* ZrGe3 (space group Cmcm): HSE06 hybrid DFT theoretical VBM–CBM gap 0.0 eV
* Cu2CdIn2Se5 (space group Cm): HSE06 hybrid DFT theoretical VBM–CBM gap 0.6 eV
* CaAg4Zn2(101) surface (space group I4/mmm), 12.5 Å film: HISS theoretical VBM–CBM gap 0.0 eV
* La2Au3AgAl4 (space group P-4m2): HSEsol theoretical VBM–CBM gap 0.0 eV
* Cs2AgAuBr2Cl4 (space group Fmmm): optB88-vdW theoretical VBM–CBM gap 0.0 eV
* Y3CuZn2(101) surface (space group P4/mmm), 6.6 Å film: r2SCAN meta-GGA theoretical VBM–CBM gap 0.0 eV
* Sc2BiSbS4 (space group C2): vdW-DF-C09 theoretical VBM–CBM gap 0.0 eV
* Ba3SrPt3 (space group R-3): DFT (PBEsol) theoretical VBM–CBM gap 0.0 eV
* MgNb2Ir2 (space group P4/mbm), (100) surface, 7.6 Å film: HSE06 hybrid DFT theoretical VBM–CBM gap 0.0 eV
* Co2AsTe2 (space group P6_3/mmc), 2D sheet, 2 layers: HSE03 theoretical VBM–CBM gap 0.0 eV
* Ni2Sn(10-10) surface (space group P6_3/mmc), 11.0 Å film: HISS theoretical VBM–CBM gap 0.0 eV
* KNa3Nb4O12 (space group Im-3m): HSE06 hybrid DFT theoretical VBM–CBM gap 3.0 eV